Q: What does rev-vdW-DF2 give for the band of the antisymmetric stretch of H bonded to Mo and Si (mixed with the symmetric stretch of H bonded to Mo and Si; 2 modes per cell) at the reacting site after the step SiH3(NiPr2) → SiH3* + NiPr2* on pristine Mo(110) slab (1.1 nm² surface cell) (remark: such values missed their lab check in r2SCAN+rVV10; the product may have lower forms)?
A: The harmonic wavenumber (intensity-weighted mean) is 1004 cm-1.

Q: What does DFT-r2SCAN give for a freestanding 0.46-nm-thick (111)-oriented thin film of tungsten in Im3̄m (conduction along [101̄] at 300 K, 5 atomic planes thick) (remark: not checked against measurements; very sensitive to the Fermi level)?
A: The ratio to the bulk's conductivity (at the same constant relaxation time) is 0.159.

Q: What does transition-state theory with Eckart tunneling on ωB97M-V//ωB97X-D3(BJ) give for the gas-phase ligand exchange Pt(CH3)2(cod) + SiCl4 → Pt(CH3)(cod)Cl + SiCl3CH3 (cod: 1,5-cyclooctadiene) (remark: not checked against measurements; part of the path wasn't followed, so the barrier may be higher)?
A: The log10 of the reaction probability per collision (100 °C, high-pressure limit) is -23.2, the log10 of the reaction probability per collision (200 °C, high-pressure limit) is -19.6, the log10 of the reaction probability per collision (300 °C, high-pressure limit) is -17.3 and the log10 of the reaction probability per collision (400 °C, high-pressure limit) is -15.6.

Task: estimate the LAK on r2SCAN geometries result for an In atom (with a share of the trapped electrons; neighbours O at 2.16, 2.19, 2.24 and 2.27 Å; nearest metal In at 2.84 Å; 2.75 Å from the defect) at interstitial H (charge -1; as a hydroxyl; nearest metals Zn at 2.5 Å, Zn at 2.6 Å, In at 2.7 Å, In at 2.8 Å and In at 3.1 Å) in In-Ga-Zn oxide (amorphous, 1:3:6 metal atomic ratio) (remark: such values missed their lab check, which had only other elements; a learned potential made the glass; metals trap two of the electrons, and in HSE06 such forms are almost never as stable as charge +1).
Answer: quadrupole coupling C_Q of ¹¹⁵In 325 MHz and field-gradient asymmetry η 0.86

Task: estimate the rev-vdW-DF2//r2SCAN+rVV10 result for hexafluorobutadiene adsorbed on Si(100)-(2×1), with one F on each dimer atom (coverage 0.85 per nm², reacted: split into C4F5 (on Si) and F (on Si), 1 C-F bond opened) (remark: not checked against measurements; other products may be lower).
Answer: reactive adsorption energy from the gas (negative if exothermic) -2.57 eV

Task: estimate the DFT-r2SCAN result for V_N defect in the interface region of HfO₂ on GaN(0001) (1.5 Å inside GaN from its Ga-polar (0001) interface with HfO₂ (interface 1), bonded to 4 Ga) (remark: one site in one model; a metastable level in HSE06; the defect moves or rebonds away from this site; includes a wider rearrangement of the stack; not converged with the cell's size; the same calculation in HSE06 missed its lab check).
Answer: transition level above valence band of GaN (+3/+2) 1.20 eV

Q: What does r2SCAN+rVV10 give for pyridine adsorbed on AlN(10-10), with one F on each top Al and one H on each top N (coverage 1.08 × 10¹⁴ cm⁻², molecular state)?
A: The deformation energy of the surface is 0.12 eV, the deformation energy of the adsorbate is 0.01 eV, the interaction energy of the deformed adsorbate and surface is -0.82 eV and the nonlocal dispersion term of the adsorption energy is -0.25 eV.

Q: What does HSE06-D3(BJ)//r2SCAN+rVV10 give for the reaction O-Mn(iPr-amd)* + H2 → O-MnH* + HiPr-amd (co-reactant's ligand exchange; following O-H* + Mn(iPr-amd)2 → O-Mn(iPr-amd)* + HiPr-amd; the grafted Mn is bonded to one O and one OH of the surface; iPr-amd = N,N'-diisopropylacetamidinato) on alpha-cristobalite SiO₂ (101) surface, single silanol coverage 4.9 /nm² (1.63 nm² supercell) (remark: not checked against measurements)?
A: The adsorption energy before reaction (negative if bound) is -0.10 eV, the reaction energy (from the separated reactants to the separated products) is 1.45 eV, the reaction energy (from the separated reactants to the adsorbed products, before desorption) is -0.06 eV and the desorption energy of the gaseous product is 1.51 eV.

Task: estimate the ωB97X-D3(BJ) result for the TS of the protolysis Ta(CH₃)₃Cl₂(g) + CH₃C(O)OH(g) → Ta(CH₃C(O)O)(CH₃)₂Cl₂(g) + CH₄(g) (on the S = 0 spin surface).
Answer: H-C distance (forming bond) 1.48 Å and H-C Mayer bond order (forming bond) 0.36

Task: estimate the DFT (LDA) result for wurtzite-structure GaN containing 8.33 at.% beryllium and 8.33 at.% titanium relative to total cations (zero stress, single Ga₄₀Be₄Ti₄N₄₈ SQS, lowest-energy unconstrained switching path found, 48 f.u. reversed) (remark: not checked against measurements).
Answer: switching barrier 101.7 meV per formula unit

Q: What does DFT-PBEsol give for an interstitial Br atom in A-lanthanum oxide (in the energetically most favorable arrangement on its migration route) (remark: not checked against measurements)?
A: The relaxation volume (charge -1, Fermi level at the valence band top) is 41.9 Å³ and the relaxation volume (charge -1, Fermi level at the conduction band bottom) is 41.6 Å³.

Q: What does LAK on r2SCAN geometries give for an O atom (bonded to 3 Ga; 3.02 Å from the defect) at an O vacancy (charge +2; the missing O was bonded to 2 In and 2 Ga; nearest metals Ga at 2.1 Å, In at 2.3 Å, Ga at 2.4 Å, In at 2.7 Å and Ga at 3.3 Å) in amorphous In-Ga-Zn oxide (In:Ga:Zn = 2:3:1) (remark: such values missed their lab check; a learned potential made the glass; the sign means little, as η is near 1)?
A: The quadrupole coupling C_Q of ¹⁷O is -4.29 MHz.